Mg on Hf's site next to N on O's site in monoclinic HfO2 (P21/c) (charge 0, spin 1/2, on the O site with 3 Hf at a mean 2.08 Å, about C1 symmetry) was studied in HSE06 hybrid DFT, where its net spin on all the Hf atoms equals 0.00 electrons, its net spin on all the Mg atoms equals 0.01 electrons, its net spin on all the N atoms equals 0.71 electrons and its net spin on all the O atoms equals 0.28 electrons.